Computed values

crystal	symmetry	functional	result
C11H12CuMoN2O9P2	P-1	r2SCAN+rVV10	hull distance 182 meV per atom; energy of cohesion 5.08 eV/atom; ρ 2.34 g/cm³
Co$_{2}$GeTa$_{4}$Se$_{12}$	C2/m, #12	r2SCAN+rVV10	density of states at the Fermi energy 0.13 per eV per atom